First-principles data

When TcCrLiO₄ [Pmma] is calculated with r2SCAN+U, the computed band gap is 1.72 eV. When Ni₂Rb₃O₄ [Cmcm] is calculated with r²SCAN, the computed band gap is 0.00 eV. We ran HSE06 on antiperovskite Mg₃AsN [Pm3̄m] and found that its computed band gap is 2.31 eV. We ran HSE06 on AuCsO₂ [C2/c] and found that its computed band gap is 3.38 eV. When AuBrF [C2/m] is calculated with HSE06, the computed band gap is 1.93 eV. When AuRbCl₃ [C2/m] is calculated with HSEsol, the computed band gap is 2.03 eV. We ran HSE06 on beta-Er₂Si₂O₇ (remark: 4f levels left out) and found that its computed band gap is 6.70 eV. We ran r2SCANh on KNO [P2₁/c] and found that its computed band gap is 3.79 eV. We ran DD-RSH-CAM with spin-orbit coupling on K2SnAs2 [Ibam] and found that its computed band gap is 2.13 eV. We ran HSE06 on BeMgLaH₇ [P1] and found that its computed band gap is 3.79 eV. We ran an optimally tuned hybrid with spin-orbit coupling on TlAsF₆ [R3̄] and found that its computed band gap is 8.96 eV. We ran HSE06 on CdLaCsTe₃ [Cmcm] and found that its computed band gap is 2.46 eV. When EuOF [P4/nmm] is calculated with HSE06, the computed band gap is 3.04 eV. When InAuTi [F4̄3m] is calculated with HSE06, the computed band gap is 0.71 eV. We ran HSE06 on PbP₂F₁₂ [P4̄m2] and found that its computed band gap is 8.10 eV. We ran HSE06 on K2NiP2 [Pnma] and found that its computed band gap is 1.86 eV.